| Crystal | Symmetry | Case | Functional | Remark | Mean Fermi velocity [×10⁵ m/s] |
|---|---|---|---|---|---|
| CsCl-type LiAg | Pm-3m | r2SCAN structure | r2SCAN meta-GGA | - | 11.9 |
| B2 Ba1 Rh2 | I4/mmm, no. 139 | r2SCAN-optimized geometry | r2SCAN meta-GGA | - | 5.67 |
| Bi1 Pd1 | P6₃/mmc, no. 194 | r2SCAN-optimized geometry | r2SCAN + SOC | - | 8.98 |
| La2B3Br | P-6m2 | r2SCAN structure | r2SCAN + SOC | - | 2.44 |
| B2 Ga1 Rh5 Sc2 | P4/mbm, no. 127 | r2SCAN-optimized geometry | r2SCAN meta-GGA | - | 3.91 |
| Al2 C1 Ta3 | P4₁32, no. 213 | r2SCAN-optimized geometry | GGA-PBEsol | - | 3.11 |
| B4 Ti3 | Immm, no. 71 | crystal structure from r²SCAN, cell edges a, b, c in order of increasing length | LAK | - | 4.96 |
| Cu1 Hf1 Si2 | P4/nmm, no. 129 | r2SCAN-optimized geometry | r2SCAN meta-GGA | - | 6.24 |
| Ru1 Si1 Zr1 | P-62m, no. 189 | r2SCAN-optimized geometry | HSE06 hybrid DFT | - | 6.08 |
| Rh2 Si1 Y1 | P6₃/mmc, no. 194 | r2SCAN-optimized geometry | r2SCAN meta-GGA | - | 5.16 |
| Chevrel-phase YMo₆Se₈ | - | r2SCAN-optimized geometry | LAK | - | 1.50 |
| Cr3Si-type Mo₃Pt | - | r2SCAN-optimized geometry | LAK | the lattice has imaginary phonons at 295 K in one or more functionals | 4.19 |
| B2 La3 N4 | Immm, no. 71 | crystal structure from r²SCAN, cell edges a, b, c in order of increasing length | GGA-PBEsol | - | 5.12 |
| La2Au | Pnma | r2SCAN structure, axes b < a < c | r2SCAN + SOC | - | 3.09 |
| tetragonal ZrH₂ | - | r2SCAN-optimized geometry | r2SCAN + SOC | - | 5.43 |
| Ba1 Li2 Si1 | Pmmn, no. 59 | after r2SCAN structural relaxation, unit cell with a < c < b | LAK | its Fermi surface is small, so slight doping could change this greatly | 2.13 |
| Cd1 La1 Pd1 | P-62m, no. 189 | r2SCAN-optimized geometry | GGA-PBEsol | - | 3.91 |
| Cu3Au-type Ni₃Sn | - | r2SCAN-optimized geometry | LAK | - | 1.86 |
| Ir1 Si3 Y1 | I4mm, no. 107 | r2SCAN-optimized geometry | HSE06 hybrid DFT | - | 8.10 |
| In1 S2 Ta1 | P-6m2, no. 187 | r2SCAN-optimized geometry | r2SCAN + SOC | - | 6.37 |
| La1 Ni2 Si2 | I4/mmm, no. 139 | r2SCAN-optimized geometry | r2SCAN + SOC | - | 4.98 |
| Mo6 Se8 Tl1 | R-3, no. 148 | r2SCAN-optimized geometry | r2SCAN + SOC | - | 1.48 |
| Ni2 Sb2 Sr1 | I4/mmm, no. 139 | r2SCAN-optimized geometry | r2SCAN meta-GGA | - | 6.37 |
| Ge1 Hf2 | I4/mcm, no. 140 | r2SCAN-optimized geometry | GGA-PBEsol | - | 5.25 |